Computed values

r2SCAN meta-GGA run on oxygen vacancy with incorporated nitrogen near the interface of amorphous SiO₂ on amorphous InGaZnO₄, model 2, 3.2 Å into the a-InGaZnO₄ from interface 1 (remark: one site in one model; the same calculation in HSE06 missed its lab check) finished: defect level (+1/-1) above EV of a-InGaZnO₄ = 0.34 eV
HSE06 hybrid DFT run on an O vacancy with added H near the interface of amorphous Al2O3 on amorphous InGaZnO4, 1.2 Å into the amorphous Al2O3 from interface 1 (remark: one site in one model; a metastable level; the glass itself may hold the carrier; the passivant doesn't stay bonded at the defect; includes a wider rearrangement of the stack; this method missed its lab check) finished: defect level (+2/+1) above EV of a-InGaZnO₄ = 1.93 eV
r2SCAN meta-GGA run on oxygen interstitial near the heterointerface of an amorphous HfO₂ film on amorphous InGaZnO₄, 1.8 Å into the amorphous HfO2 from interface 1, bonded to 3 Hf at charge +2, bonded to 1 Ga + 2 Hf + 1 In at charge -2 (remark: one site in one model; the defect moves or rebonds away from this site; its depth differs with its charge; the same calculation in HSE06 missed its lab check) finished: defect level (0/-2) above EV of a-InGaZnO₄ = 1.12 eV